Simulation summary

the Cu-Ag compound Cu3Ag [P-6m2] was studied in HISS, where its bulk modulus K equals 110 GPa.

Within PET-MAD-S 1.6 (machine-learned potential), MgHg2PbTe3S [P1] is found to have a bulk modulus K of 23 GPa.

Within PBEsol, Mn3HgSe3Te [P3m1] (remark: not the ground state) is found to have a bulk modulus K of 47 GPa.

Within PET-OMat-S (machine-learned potential), the tin lead silicide Sn2Pb5Si [P3m1] is found to have a bulk modulus K of 31 GPa.

Within PET-MAD-S 1.6 (machine-learned potential), the cesium indium phosphide Cs2InP [Amm2] is found to have a bulk modulus K of 18 GPa.

In2CuAsS2 [I-4m2] was studied in vdW-DF2, where its bulk modulus K equals 45 GPa.

Al3P2As [P3m1] was studied in PBEsol, where its bulk modulus K equals 82 GPa.

Y2C3N6 [C2/m] was studied in PET-OMAD-S (machine-learned potential), where its bulk modulus K equals 105 GPa.

Within LDA, Au3Zn [P4/mmm] is found to have a bulk modulus K of 206 GPa.

the cadmium mercury bismuth arsenide CdHg3Bi4As4 [P3m1] was studied in PBEsol, where its bulk modulus K equals 41 GPa.

the Ba-Ag-Cu compound Ba2AgCu [R3m] was studied in HISS, where its bulk modulus K equals 16 GPa.

Within rVV10, ordered MoS1.5Te0.5 [Pm] is found to have a bulk modulus K of 50 GPa.

Ni4Ti2ZrHfGe4 [Pm] was studied in PBEsol, where its bulk modulus K equals 157 GPa.

CdBeSr4P2As2 [Pm] was studied in MACE-MPA-0 (machine-learned potential), where its bulk modulus K equals 33 GPa.

Within PET-MAD-S 1.6 (machine-learned potential), V2WSi6 [C222] is found to have a bulk modulus K of 185 GPa.

HfNb2Ti3N6 [P312] was studied in PBEsol, where its bulk modulus K equals 288 GPa.

the Pt-Pd-Zn compound PtPd2Zn [Pmmm] was studied in PBEsol, where its bulk modulus K equals 204 GPa.

Within PBEsol, the Mg-Ti-Rh-Tl compound MgTiRhTl [F-43m] is found to have a bulk modulus K of 128 GPa.

Y3SiC [Pm-3m] was studied in SevenNet-l3i5 (machine-learned potential), where its bulk modulus K equals 83 GPa.

the yttrium tantalum nitride YTaN2 [P6_3/mmc] was studied in PET-OMat-S (machine-learned potential), where its bulk modulus K equals 236 GPa.

the Mo-Pt-Al compound MoPtAl2 [P4/mmm] was studied in HSE06, where its bulk modulus K equals 197 GPa.

Within PET-OMat-S+D3(BJ) (machine-learned potential), HgAg2SiTe4 [I-42m] is found to have a bulk modulus K of 45 GPa.

Within CAM-B3LYP, CdAlSbSe [R3m] is found to have a bulk modulus K of 55 GPa.

Within PET-OMat-S (machine-learned potential), the potassium platinum sulfide K2PtS2 [Cmc2_1] is found to have a bulk modulus K of 34 GPa.